Computed values

According to DFT (r2SCAN), an indium dopant on a lanthanum site in rhombohedral LaAlO3 has a minimum In–O interatomic distance in charge state 0 of 2.27 Å, an off-center displacement of In (charge state 0) of 0.20 Å, a minimum In–O interatomic distance in charge state -2 of 2.68 Å and an off-center displacement of In (charge state -2) of 0.01 Å.